DFT results

crystal & system & theory & remark & Bader charge of the molecule [e] & bond length in the molecule [Å] & largest displacement of an atom of the glass [Å] & strain energy of the glass [eV] \\
\hline
Si₂₇C₁₈O₄₅H₅₄ model of organosilicate glass (SiCOH) with a methyl-to-silicon ratio of 2:3 & one N2 molecule, at one cell's lowest site, centred 3.1 Å from the nearest atom of the undisturbed glass, closest contact N to H 2.91 Å, at rest & r2SCAN+rVV10 & the glass is a bond-switching model & 0.00 & 1.112 & 0.16 & 0.00 \\
amorphous SiO₂ (low density) & one HCl molecule, at one cell's bottleneck, in a ring of 8 Si and 8 O atoms, centred 2.79 Å from the nearest atom of the undisturbed glass, closest contact H to O 1.77 Å, at the transition state & r2SCAN+rVV10 & the glass is a bond-switching model; the top is approximate, as no saddle converged & -0.02 & 1.293 & 0.21 & 0.10 \\